First-principles data

SOGGA predicts that Np (No. 129) has a density of states within about 0.4 eV of the Fermi energy of 2.543 states/eV per atom.

hybrid DFT (HSE06) predicts that V substituting for Nb (7-fold site) in Nb5Se4 (I4/m) (1 in 15) has a ΔE_sub of 0.36 eV.

hybrid DFT (HSE06) gives the Co2P2O7(010) surface (No. 14) (film 4.8 angstroms in thickness) (remark: not the ground state) an E_surf of 0.62 J/m².

DFT (PBEsol) predicts that the VAlF5(001) surface (No. 71) (film 11.3 angstroms in thickness) has an ionization energy of 5.34 eV.

hybrid DFT (HSE06) gives Sc replacing Ti in TiCu2Al4 (No. 160) (site fraction 1/4) a density of states within about 0.4 eV of the Fermi energy of 0.383 states/eV per atom.

hybrid DFT (HSE06) predicts that ordered CdS0.5Se0.5 (No. 122) has a theoretical E_g of 1.79 eV.

hybrid DFT (HSE06) gives As replacing N in PNO (No. 9) (25% As substitution) a theoretical largest energy gap near the Fermi level of 3.915 eV and a theoretical HOMO-LUMO energy gap ΔE_HL of 3.915 eV.

DFT (PBEsol) predicts that N replacing C in LaPt2B2C (No. 139) (site fraction 1/5) has a ΔE_sub of -1.98 eV.

hybrid DFT (HSE06) predicts that ordered ZnGa1.5In1.5 (No. 12) has a theoretical E_g of 0.00 eV.

DFT (r2SCAN) gives GaAlNP (Pmc21) a cell parameter a of 3.512 Å, a unit cell dimension b of 6.048 Å and a length of lattice vector c of 5.687 Å.

DFT (LDA) gives Bi replacing S in GeS2 (No. 122) (site fraction 1/20) (remark: doubtful: it includes the strain energy of another functional's geometry) a ΔE_sub of 1.69 eV.

MACE-MPA-0 (machine-learned potential) gives Ce substituting for La in LaPdGa5 (P4/mmm) (1 in 4) a ΔE_sub of -0.04 eV.